Calculated properties

We ran ωB97M-V//r2SCAN+rVV10 on tetrakis(dimethylamido)hafnium adsorbed on a full inhibitor layer of benzotriazole (bound by benzotriazole + OH* → C6H4N3* + H2O; 4.2 per nm²) on amorphous HfO2 with 6.7×10¹⁴ OH/cm² (1.19 nm² supercell) (remark: not checked against measurements; one patch of a glass that a learned potential made) and found that its adsorption energy for molecular (undissociated) adsorption, negative if favourable is -0.99 eV. When bis(ethylcyclopentadienyl)ruthenium adsorbed on a full inhibitor layer of aniline (bound by aniline → C6H6N* + H*; 1.4 per nm²) on dried amorphous SiO2, with strained, exposed Si and 1.4 free OH per nm² (1.45 nm² cell) is calculated with optB88-vdW//r2SCAN+rVV10 (remark: not checked against measurements; one patch of a glass that a learned potential made; the slab has a lower form), the adsorption energy for molecular (undissociated) adsorption, negative if favourable is -1.22 eV. We ran rev-vdW-DF2//r2SCAN+rVV10 on MoCl5 adsorbed on a full inhibitor layer of butanethiol (bound by BuSH → C4H9S* + ½ H2; 5.3 per nm²), less one molecule per cell, on W(110), with half a layer of O in threefold hollows (2×1) (1.70 nm² cell) (remark: not checked against measurements; the adsorbed precursor is ionized, so this holds only at about one per cell; the reference layer relaxed to a lower form) and found that its adsorption energy for molecular (undissociated) adsorption, negative if favourable is -1.40 eV. We ran rev-vdW-DF2//r2SCAN+rVV10 on MoOCl4 adsorbed on (111)-oriented TiN terminated by a full monolayer of fluorine instead of the next plane of nitrogen (0.93 nm² supercell) (remark: not checked against measurements; includes a rearrangement of the surface) and found that its adsorption energy for molecular (undissociated) adsorption, negative if favourable is -0.52 eV. We ran rev-vdW-DF2//r2SCAN+rVV10 on bis(ethylcyclopentadienyl)ruthenium adsorbed on a full inhibitor layer of (dimethylamino)dimethyl(octyl)silane (bound by SiMe2(nOct)(NMe2) → SiC12H28N* + ½ H2; 1.3 per nm²), less one molecule per cell, on Cu(111) (clean surface) (1.48 nm² supercell) (remark: not checked against measurements) and found that its adsorption energy for molecular (undissociated) adsorption, negative if favourable is -1.20 eV.